Calculated properties

r2SCAN gives the Co interstitial (Co$_{\mathrm{i}}$) in perovskite GdGaO$_{3}$ a volume occupied by a single inserted Co atom of 21.4 Å³ and a change in the cell's net magnetic moment due to a single cobalt interstitial of 1 Bohr magnetons. r2SCAN predicts that the Co interstitial (Co$_{\mathrm{i}}$) in inverse spinel Zn$_{2}$SnO$_{4}$ (space group #74) has a volume occupied by a single inserted Co atom of 18.2 Å³ and a change in the cell's net magnetic moment due to a single cobalt interstitial of 2.06 Bohr magnetons. r2SCAN+rVV10 predicts that the Co interstitial (Co$_{\mathrm{i}}$) in Cs$_{2}$Sr$_{3}$Cl$_{8}$ (space group #12) has a volume occupied by a single inserted Co atom of -237.4 Å³ and a change in the cell's net magnetic moment due to a single cobalt interstitial of 1 Bohr magnetons. r2SCAN predicts that the Co interstitial (Co$_{\mathrm{i}}$) in Hg$_{2}$SnSiP$_{4}$ (space group #82) has a volume occupied by a single inserted Co atom of 15.1 Å³ and a change in the cell's net magnetic moment due to a single cobalt interstitial of 1.13 Bohr magnetons.